Calculated properties

Pt3Si (C2/m), (010) surface, 11.7 Å film by r2SCAN => average nearest-neighbour interatomic distance 2.360 Å, height difference between the highest and lowest nuclei in the film 11.14 Å, smallest interatomic separation 2.296 Å
pyrite-type iron ditelluride, (001) surface, 12.4 Å film by r2SCAN => average nearest-neighbour interatomic distance 2.530 Å, height difference between the highest and lowest nuclei in the film 11.01 Å, smallest interatomic separation 2.465 Å